Calculations on vacancy-mediated Fe diffusion in Si2Ti [Fddd] (substituting for Ti, as a complex with a vacant Ti site, axes ordered a < b < c) with RPBE on r2SCAN geometries (remark: not checked against measurements; an upper bound; a lower path may be missing; activation energies built on it missed their lab check) yield a migration barrier (along [1-10]) of 3.63 eV, a upper bound on the migration barrier (within the (001) plane) of 3.85 eV, a upper bound on the migration barrier (in all three dimensions) of 3.88 eV and a top of the highest hop in which the guest moves (above the lowest guest-vacancy pair) of 3.45 eV.